DFT-r2SCAN run on a-InGaZnO4 model prepared by cooling at 3 K/ps, O atom (bonded to 1 In and 3 Zn; 3.58 Å from the defect) at an O vacancy holding one H (charge +1; as H on metal; the missing O was bonded to 1 Ga and 3 Zn; nearest metals Ga at 1.8 Å, Zn at 1.9 Å, Zn at 2.9 Å, Zn at 3.1 Å and Ga at 3.3 Å) (remark: such values missed their lab check; a learned potential made the glass; includes a lasting rearrangement of the glass) finished: ¹⁷O C_Q = 2.81 MHz, electric field gradient asymmetry parameter = 0.70
HSE06 on r2SCAN geometries run on amorphous oxide of Ga and Zn in the atomic ratio 2:1, O atom (of a hydroxyl; neighbours Zn at 1.95 Å (which has 4 O), Zn at 2.04 Å (2 O), Zn at 2.08 Å (5 O); H at 0.995 Å; 0.99 Å from the defect) at interstitial H (charge -1; as a hydroxyl; nearest metals Zn at 2.4 Å, Zn at 2.5 Å, Zn at 2.6 Å, Zn at 2.8 Å and Ga at 2.8 Å) (remark: such values missed their lab check; a learned potential made the glass; metals trap two of the electrons, and in HSE06 such forms are almost never as stable as charge +1; includes a lasting rearrangement of the glass) finished: ¹⁷O C_Q = -4.33 MHz, electric field gradient asymmetry parameter = 0.17
HSE06 on r2SCAN geometries run on amorphous 4:2:3 indium-gallium-zinc oxide, O atom (bonded to 1 In, 2 Ga and 1 Zn; 2.31 Å from the defect) at interstitial H (charge -1; as H on metal; nearest metals Ga at 1.8 Å, In at 1.8 Å, Zn at 2.5 Å, In at 2.8 Å and Ga at 2.8 Å) (remark: such values missed their lab check; a learned potential made the glass; usually not the lowest form at this charge) finished: ¹⁷O C_Q = -2.31 MHz
HSE06 on r2SCAN geometries run on amorphous 1:3:6 indium-gallium-zinc oxide, O atom (bonded to 1 Ga and 3 Zn; 3.28 Å from the defect) at interstitial H (charge -1; as a hydroxyl; nearest metals Ga at 2.3 Å, Zn at 2.4 Å, Zn at 2.7 Å, Zn at 2.8 Å and In at 3.0 Å) (remark: such values missed their lab check; a learned potential made the glass; metals trap two of the electrons, and in HSE06 such forms are almost never as stable as charge +1) finished: ¹⁷O C_Q = -1.47 MHz
HSE06 on r2SCAN geometries run on amorphous 1:2:1 indium-gallium-zinc oxide, O atom (bonded to 1 In, 1 Ga and 2 Zn at 1.89 to 2.11 Å), sample 1, generated by quenching, no defect introduced (remark: such values missed their lab check; a learned potential made the glass) finished: ¹⁷O C_Q = 1.72 MHz
DFT-r2SCAN run on amorphous 10:1:1 indium-gallium-zinc oxide, O atom (bonded to 2 In and 1 Ga at 1.92 to 2.13 Å), sample 2, generated by quenching, no defect introduced (remark: such values missed their lab check; a learned potential made the glass) finished: ¹⁷O C_Q = 4.91 MHz, electric field gradient asymmetry parameter = 0.43
LAK on r2SCAN geometries run on amorphous 2:1:1 indium-gallium-zinc oxide, O atom (bonded to 2 In, 1 Ga and 1 Zn; 2.75 Å from the defect) at interstitial H (charge +1; as a hydroxyl; nearest metals In at 2.6 Å, Ga at 2.6 Å, In at 2.7 Å, Ga at 2.8 Å and In at 2.8 Å) (remark: such values missed their lab check; a learned potential made the glass) finished: ¹⁷O C_Q = -2.75 MHz
DFT-r2SCAN run on amorphous oxide of Ga and Zn in the atomic ratio 1:5, O atom (bonded to 1 Ga and 2 Zn; 2.86 Å from the defect) at an O vacancy holding one H (charge +1; as H on metal; the missing O was bonded to 1 Ga and 2 Zn; nearest metals Ga at 1.9 Å, Zn at 2.0 Å, Zn at 2.6 Å, Zn at 2.8 Å and Zn at 2.9 Å) (remark: such values missed their lab check; a learned potential made the glass; includes a lasting rearrangement of the glass) finished: ¹⁷O C_Q = 3.68 MHz, electric field gradient asymmetry parameter = 0.61
HSE06 on r2SCAN geometries run on amorphous In-Ga-Zn oxide (In:Ga:Zn = 1:3:2), O atom (bonded to 2 In and 1 Ga at 1.84 to 2.15 Å), defect-free, quenched sample 2 (remark: such values missed their lab check; a learned potential made the glass) finished: ¹⁷O C_Q = 5.66 MHz
LAK on r2SCAN geometries run on amorphous In-Ga-Zn oxide (In:Ga:Zn = 5:1:6), O atom (bonded to 1 In, 1 Ga and 2 Zn; 3.51 Å from the defect) at interstitial H (charge -1; as H on metal; nearest metals Ga at 1.6 Å, Ga at 2.4 Å, Zn at 2.4 Å, Zn at 2.9 Å and In at 3.2 Å) (remark: such values missed their lab check; a learned potential made the glass; usually not the lowest form at this charge) finished: ¹⁷O C_Q = 1.55 MHz
r2SCAN with semicore states run on amorphous 1:1:4 indium-gallium-zinc oxide, O atom (bonded to 2 Ga and 1 Zn at 1.83 to 1.96 Å), sample 2, generated by quenching, no defect introduced (remark: such values missed their lab check; a learned potential made the glass) finished: ¹⁷O C_Q = 4.88 MHz
DFT-r2SCAN run on amorphous oxide of In and Ga in the atomic ratio 3:1, O atom (bonded to 3 In and 1 Ga; to 4 In without the defect; 3.76 Å from the defect) at an O vacancy (charge +2; the missing O was bonded to 3 In and 1 Ga; nearest metals Ga at 1.9 Å, In at 2.3 Å, In at 2.5 Å, In at 2.5 Å and In at 3.4 Å) (remark: such values missed their lab check; a learned potential made the glass; includes a lasting rearrangement of the glass) finished: ¹⁷O C_Q = 3.59 MHz, electric field gradient asymmetry parameter = 0.48